First-principles data

| Crystal | Case | Functional | Remark | N Bader charge (ground state) [e] | Bader atomic charge q(N) in the core-hole final state, hole charge counted [e] |
|---|---|---|---|---|---|
| beta-Si3N4 (0001) (clean surface) | surface N atom (bonded to 2 Si, and to Al of the adsorbate; 0.2 Å below the adsorbate-free surface's top heavy atom; N-Si 1.65 to 1.72 Å, N-adsorbate Al 2.21 Å) beside the adsorbed product of the step AlMe2(OiPr) → AlMe(OiPr)* + Me*, adsorbate coverage of 0.67 per nm² | r2SCAN on r2SCAN+rVV10 geometries | the surface is metastable, as it has a lower form; the product may have lower forms | -2.22 | -1.68 |